- Fe₈Sn (R3̄, no. 148): DFT (r2SCAN) largest site-resolved magnetic moment 2.80 μ_B, spontaneous magnetization 2.14 T, absolute value of the spin polarization at EF 33 %, energy by which FM order is favored over the best competing order 250 meV per magnetic atom
- CoIr₂S₅ (C2/c, no. 15): HSE06+D3 (remark: the magnetic order is undecided) largest site-resolved magnetic moment 1.11 μ_B, spontaneous magnetization 0.09 T, energy by which FM order is favored over the best competing order -1 meV per magnetic atom
- BiNi₂TiO₆ (C2, no. 5): r²SCAN+U+rVV10 largest site-resolved magnetic moment 1.62 μ_B, spontaneous magnetization 0.00 T, energy by which FM order is favored over the best competing order -25 meV per magnetic atom
- SrMoO₂ (P4/mmm, no. 123): r²SCAN+U largest site-resolved magnetic moment 1.87 μ_B, spontaneous magnetization 0.00 T, energy by which FM order is favored over the best competing order -458 meV per magnetic atom
- Cu₂FeRh₃O₇ (P1̄, no. 2): r²SCAN+U largest site-resolved magnetic moment 3.72 μ_B, spontaneous magnetization 0.00 T, energy by which FM order is favored over the best competing order -143 meV per magnetic atom
- Fe₂SnGe (P6/mmm, no. 191): DFT (r2SCAN) largest site-resolved magnetic moment 2.57 μ_B, spontaneous magnetization 0.83 T, absolute value of the spin polarization at EF 9 %, energy by which FM order is favored over the best competing order 12 meV per magnetic atom
- BiV₃O₆ (P6₃/mcm, no. 193): r²SCAN+U+rVV10 largest site-resolved magnetic moment 0.92 μ_B, spontaneous magnetization 0.00 T
- Ni₂TiO₄ (Fd3̄m, no. 227): r²SCAN+U largest site-resolved magnetic moment 1.69 μ_B, spontaneous magnetization 0.64 T, energy by which FM order is favored over the best competing order 0.7 meV per magnetic atom
- Fe4CoBe2Si (I4/mcm): DFT (r2SCAN) largest site-resolved magnetic moment 2.61 μ_B, spontaneous magnetization 1.58 T, absolute value of the spin polarization at EF 52 %, energy by which FM order is favored over the best competing order 96 meV per magnetic atom
- Hg₂MnF₆ (P1̄, no. 2): r²SCAN+U+rVV10 largest site-resolved magnetic moment 2.51 μ_B, spontaneous magnetization 0.00 T, energy by which FM order is favored over the best competing order -1 meV per magnetic atom
- CoAlCrBSe₆ (R3, no. 146): r²SCAN+rVV10 (remark: the magnetic order is undecided) largest site-resolved magnetic moment 2.83 μ_B, spontaneous magnetization 0.11 T, absolute value of the spin polarization at EF 32 %, energy by which FM order is favored over the best competing order -2 meV per magnetic atom
- La₃Ga₂P (Cmmm, no. 65): SCAN (remark: the magnetic order is undecided) largest site-resolved magnetic moment 0.07 μ_B, spontaneous magnetization 0.03 T, absolute value of the spin polarization at EF 34 %
- orthorhombic YNiO₃: DFT (r2SCAN) largest site-resolved magnetic moment 0.94 μ_B, spontaneous magnetization 0.22 T, absolute value of the spin polarization at EF 100 %, energy by which FM order is favored over the best competing order 43 meV per magnetic atom [experiment: YNiO3 (monoclinic perovskite, P21/c): ordered moment 0.7 μB (for Ni, Ni4+ site of charge-disproportionated structure)]
- BaZrNbSe₅ (P1̄, no. 2): DFT (r2SCAN) (remark: the magnetic order is undecided) largest site-resolved magnetic moment 0.07 μ_B, spontaneous magnetization 0.00 T, absolute value of the spin polarization at EF 44 %, energy by which FM order is favored over the best competing order 1 meV per magnetic atom
- Hf2V5Ni3 (P4/mmm): DFT (r2SCAN) largest site-resolved magnetic moment 1.43 μ_B, spontaneous magnetization 0.00 T, absolute value of the spin polarization at EF 0.00 %, energy by which FM order is favored over the best competing order -45 meV per magnetic atom
- Mg₆Mo₂O₉ (P1̄, no. 2): r²SCAN+U largest site-resolved magnetic moment 1.69 μ_B, spontaneous magnetization 0.00 T, energy by which FM order is favored over the best competing order -364 meV per magnetic atom
- MgNpRuO₆ (P1̄, no. 2): DFT (r2SCAN) (remark: the magnetic order is undecided) largest site-resolved magnetic moment 1.05 μ_B, spontaneous magnetization 0.00 T, absolute value of the spin polarization at EF 0.00 %
- W₂MoO₇ (P1, no. 1): r²SCAN+U+rVV10 largest site-resolved magnetic moment 1.68 μ_B, spontaneous magnetization 0.00 T, energy by which FM order is favored over the best competing order -11 meV per magnetic atom
- Zr7NbCoPd8Pb8 (R3m): DFT (r2SCAN) (remark: the magnetic order is undecided) largest site-resolved magnetic moment 1.84 μ_B, spontaneous magnetization 0.04 T, absolute value of the spin polarization at EF 2 %, energy by which FM order is favored over the best competing order -0.8 meV per magnetic atom
- Bi6RhO12 (R-3): DFT (r2SCAN) largest site-resolved magnetic moment 0.95 μ_B, spontaneous magnetization 0.00 T, energy by which FM order is favored over the best competing order -61.4 meV per magnetic atom
- TiCrSi₂ (P4/mmm, no. 123): DFT (r2SCAN) (remark: the magnetic order is undecided) largest site-resolved magnetic moment 2.04 μ_B, spontaneous magnetization 0.46 T, absolute value of the spin polarization at EF 28 %, energy by which FM order is favored over the best competing order 0.0 meV per magnetic atom
- Ni₂MoO₆ (P1̄, no. 2): r²SCAN+U largest site-resolved magnetic moment 1.64 μ_B, spontaneous magnetization 0.00 T, energy by which FM order is favored over the best competing order -14 meV per magnetic atom
- LiFe₃Pd₄Al₈ (Pm3̄m, no. 221): DFT (r2SCAN) largest site-resolved magnetic moment 2.18 μ_B, spontaneous magnetization 0.08 T, absolute value of the spin polarization at EF 13 %, energy by which FM order is favored over the best competing order -74 meV per magnetic atom
- MgFeIr₂ (Fm3̄m, no. 225): DFT (r2SCAN) largest site-resolved magnetic moment 3.42 μ_B, spontaneous magnetization 0.87 T, absolute value of the spin polarization at EF 51 %, energy by which FM order is favored over the best competing order 34 meV per magnetic atom
- SrYCuFeO₅ (P4/nmm, no. 129): r²SCAN+U largest site-resolved magnetic moment 3.67 μ_B, spontaneous magnetization 0.00 T, energy by which FM order is favored over the best competing order -13 meV per magnetic atom
- Mg5CrAs4 (R3m): r²SCAN+rVV10 largest site-resolved magnetic moment 3.72 μ_B, spontaneous magnetization 0.08 T, absolute value of the spin polarization at EF 22 %, energy by which FM order is favored over the best competing order -88 meV per magnetic atom
- LaMgNiN₃ (I4mm, no. 107): DFT (r2SCAN) (remark: the magnetic order is undecided) largest site-resolved magnetic moment 0.96 μ_B, spontaneous magnetization 0.11 T, absolute value of the spin polarization at EF 99 %, energy by which FM order is favored over the best competing order 1 meV per magnetic atom
- Mn2SiC (R-3m): DFT (r2SCAN) largest site-resolved magnetic moment 1.82 μ_B, spontaneous magnetization 0.00 T, energy by which FM order is favored over the best competing order -161 meV per magnetic atom
- Zn₂FeScO₅ (C2/m, no. 12): r²SCAN+U largest site-resolved magnetic moment 3.80 μ_B, spontaneous magnetization 0.00 T, energy by which FM order is favored over the best competing order -135 meV per magnetic atom
- AlVO₂(BO₃) (Cc, no. 9): r²SCAN+U (remark: the magnetic order is undecided) largest site-resolved magnetic moment 0.82 μ_B, spontaneous magnetization 0.17 T, energy by which FM order is favored over the best competing order 0.0 meV per magnetic atom
- U₂TiC₂ (Cmce, no. 64): DFT (r2SCAN) largest site-resolved magnetic moment 0.56 μ_B, spontaneous magnetization 0.00 T, absolute value of the spin polarization at EF 0.00 %, energy by which FM order is favored over the best competing order -5 meV per magnetic atom
- CrTh2N3 (Immm): DFT (PBEsol) largest site-resolved magnetic moment 1.67 μ_B, spontaneous magnetization 0.00 T, absolute value of the spin polarization at EF 0.00 %, energy by which FM order is favored over the best competing order -159 meV per magnetic atom